{"compound": "amorphous InGaZnO4 of low density (5.24 g/cm³)", "system": "O atom (of a hydroxyl; neighbours In at 2.22 Å (which has 5 O), In at 2.23 Å (6 O), In at 2.41 Å (3 O); H at 0.972 Å; 0.97 Å from the defect) at interstitial H (charge -1; as a hydroxyl; nearest metals In at 2.5 Å, In at 2.7 Å, Zn at 2.8 Å, In at 2.8 Å and In at 3.1 Å)", "method": "HSE06 on r2SCAN geometries", "remark": "such values missed their lab check; a learned potential made the glass; metals trap two of the electrons, and in HSE06 such forms are almost never as stable as charge +1; includes a lasting rearrangement of the glass", "C_Q (e²qQ/h) of ¹⁷O [MHz]": -6.18, "asymmetry parameter η of the electric field gradient tensor": 0.18}